Simulation summary

Within BEEF-vdW, Sc5Y3N8 (space group No. 166) (remark: doubtful: it includes the strain energy of another functional's geometry) is found to have a ΔHf of -1.8 eV atom⁻¹.